Simulation summary

hcp Y [P63/mmc]; r2SCAN; net spin moment: 0.69 μ_B/atom
ZrAgKTe₃ [P2₁/m, monoclinic]; r2SCAN; net spin moment: 0.00 μ_B/atom
Ti₄NiS₈ [C2/m, monoclinic]; r2SCAN; net spin moment: 0.00 μ_B/atom
Mo₂CrLiO₈ [P1̄, triclinic]; r2SCAN+U; net spin moment: 0.00 μ_B/atom
PdMg [P4/mmm, tetragonal]; r2SCAN; net spin moment: 0.00 μ_B/atom
Bi₂Ca₃O [Cmcm, orthorhombic]; r2SCAN+rVV10; net spin moment: 0.00 μ_B/atom
Bi5S7 [C2/m]; r2SCAN+rVV10; net spin moment: 0.00 μ_B/atom
Sn₃SrO₄ [P6̄2c, hexagonal]; r2SCAN; net spin moment: 0.00 μ_B/atom